[PBEsol] YSc2In3Te4S2 (C2, monoclinic) (remark: doubtful: the cell and its end members may not have kept one structure): energy relative to the composition-weighted average of YSc2In3Te6 and YSc2In3S6 in their C2/m forms = 11.46 meV/atom